Simulation summary

Formula & System & Theory & Remark & Result \\
\hline
diamond cubic Si & interstitial Cl atom, charge +1, atom: Si with 1 Cl at 2.14 Å and 3 Si at 2.31 to 2.37 Å, 2.1 Å from the defect & PBEsol ΔSCF on r2SCAN geometries & such values missed their lab check; one k-point can split like atoms by about 0.3 eV; the frozen core may make Si's shifts 10 to 20% too large & EB(Si 2p) − EB(Si 2p, perfect crystal) 0.93 eV \\
nitrided SiO2/Si(110) & Si atom (bonded to 4 Si at 2.31 to 2.41 Å; 0.9 Å into the Si from the interface) in a stack & HSE06 ΔSCF & atoms' shifts narrowly missed their lab check; one small model of the interface; the frozen core made Si's shifts 12% too large in test molecules & Si 2p binding energy shift relative to the average inside the Si layer -0.18 eV \\
monoclinic HfO2 & vacancy-Si pair (V_{O}–Si_{Hf}), charge -2, on the O site with 3 Hf at 2.04 to 2.14 Å, atom: Si with 2 O at 1.76 to 1.79 Å and 1 Hf at 2.81 Å, part of the defect & PBEsol ΔSCF on r2SCAN geometries & such values missed their lab check; the frozen core may make Si's shifts 10 to 20% too large & Si 2p core-level binding energy shift relative to substitutional Si on the Hf site in charge state 0 -3.80 eV \\
Si(001) with an overlayer of Si4O5N2 & Si atom (bonded to 2 O at 1.64 to 1.65 Å and 2 Si at 2.37 to 2.41 Å; 2.9 Å from the defect's centre; 0.6 Å into the Si from the interface) at interstitial H (charge +1; 1.7 Å into the amorphous Si4O5N2 from the interface) in a stack & r2SCAN ΔSCF on HSE06 geometries & atoms' shifts narrowly missed their lab check; one small model of the interface; the frozen core made Si's shifts 12% too large in test molecules & ΔBE(Si 2p) vs. the interior mean of defect-free Si 2.50 eV \\
nitrided SiO2 on the polar faces of 4H-SiC & Si atom (bonded to 4 C at 1.84 to 1.98 Å; 0.8 Å into the 4H-SiC from the interface at the Si face (0001) of 4H-SiC) in a stack & PBEsol ΔSCF on HSE06 geometries & atoms' shifts narrowly missed their lab check; one small model of the interface; the frozen core made Si's shifts 12% too large in test molecules & Si 2p core-electron binding energy shift (ΔCEBE), with the 4H-SiC interior average set to zero 0.03 eV; initial-state component of the Si 2p BE shift (vs. mean BE inside the 4H-SiC) 0.01 eV; final-state (relaxation) component of the Si 2p chemical shift referenced to the mean peak position inside the 4H-SiC 0.02 eV \\